{"compound": "orthorhombic Ta2O5", "space_group": "Cmmm", "system": "substitutional Na impurity at the Ta site, 1/8 substitution", "method": "DFT (PBEsol)", "remark": "doubtful", "net spin magnetic moment per cell [Bohr magnetons]": 0.444, "max. atomic spin moment m_s [Bohr magnetons]": 0.555}
{"compound": "Ta3TiMo5", "space_group": "Cm", "method": "SCAN+rVV10", "remark": "doubtful: it includes the strain energy of another functional's geometry", "E_form [eV per atom]": -0.1}
{"compound": "tetragonal SrRbSb", "space_group": "P4/nmm", "method": "HSE06 hybrid DFT", "orientationally averaged effective hole mass (harmonic average) [m0]": 0.994, "Hill shear modulus [GPa]": 7.19, "Young's modulus (Voigt–Reuss–Hill average) [GPa]": 18.79, "second-order elastic constant C11 [GPa]": 31.83, "second-order elastic constant C12 [GPa]": 3.06, "second-order elastic constant C13 [GPa]": 12.30}
{"compound": "monoclinic PdCaGe", "space_group": "P2_1/c", "system": "(010) face, film thickness 8.6 Å", "method": "r2SCAN meta-GGA", "surface energy γ [J/m2]": 1.1}